Simulation summary

When trigonal ZnHfN2 [P3m1] is calculated with DFT-r2SCAN, the largest longitudinal e is 2.37 C/m², the largest longitudinal d is 12.1 pC/N, the largest shear d is 23.7 pC/N, the size of hydrostatic d is 0.7 pC/N, the largest longitudinal g is 32.7 mV m/N and the largest thickness coupling k2 is 4.1 %.
We ran DFT-r2SCAN on rhombohedral Sn3W(PO4)6 [R3] and found that its largest longitudinal e is 0.23 C/m², its largest longitudinal d is 2.1 pC/N, its largest shear d is 4.4 pC/N, its size of hydrostatic d is 0.5 pC/N, its largest longitudinal g is 31.0 mV m/N and its largest thickness coupling k2 is 0.6 %.
We ran r2SCAN+rVV10 and r2SCAN on orthorhombic ZnAl4S7 [Pmn21] and found that its largest longitudinal e is 0.24 C/m², its largest longitudinal d is 3.0 pC/N, its largest shear d is 8.2 pC/N, its size of hydrostatic d is 1.5 pC/N, its largest longitudinal g is 55.9 mV m/N and its largest thickness coupling k2 is 1.0 %.
We ran r2SCAN+rVV10 and r2SCAN on monoclinic AsP5 [Cm] and found that its largest longitudinal e is 0.11 C/m², its largest longitudinal d is 3.2 pC/N, its largest shear d is 3.3 pC/N, its size of hydrostatic d is 2.8 pC/N, its largest longitudinal g is 38.7 mV m/N and its largest thickness coupling k2 is 0.4 %.
We ran DFT-r2SCAN on trigonal Y3Ga5SiO14 [P3] and found that its largest longitudinal e is 1.52 C/m², its largest longitudinal d is 26.6 pC/N, its largest shear d is 52.8 pC/N, its size of hydrostatic d is 4.9 pC/N, its largest longitudinal g is 102 mV m/N and its largest thickness coupling k2 is 5.4 %.
We ran DFT-r2SCAN on monoclinic CuAsO2 [C2] and found that its largest longitudinal e is 0.69 C/m², its largest longitudinal d is 8.2 pC/N, its largest shear d is 7.3 pC/N, its size of hydrostatic d is 13.5 pC/N, its largest longitudinal g is 95.0 mV m/N and its largest thickness coupling k2 is 7.8 %.
We ran DFT-r2SCAN on orthorhombic KNaSnF6 [Pna21] and found that its largest longitudinal e is 0.13 C/m², its largest longitudinal d is 5.2 pC/N, its largest shear d is 10.2 pC/N, its size of hydrostatic d is 3.9 pC/N, its largest longitudinal g is 114 mV m/N and its largest thickness coupling k2 is 0.9 %.
We ran DFT-r2SCAN on eulytite (Bi4Si3O12) and found that its largest longitudinal e is 0.10 C/m², its largest longitudinal d is 1.0 pC/N, its largest shear d is 1.7 pC/N, its size of hydrostatic d is 0.0 pC/N, its largest longitudinal g is 7.0 mV m/N and its largest thickness coupling k2 is 0.1 %.